| Compound | Symmetry | Case | Functional | Remark | Activation energy for vacancy-mediated diffusion at equilibrium, referenced to the most stable site [eV] |
|---|---|---|---|---|---|
| hexagonal Os | P63/mmc | solute In atoms | RPBE on r2SCAN geometries | the same calculation in r2SCAN missed its lab check on differences between solutes | 5.42 |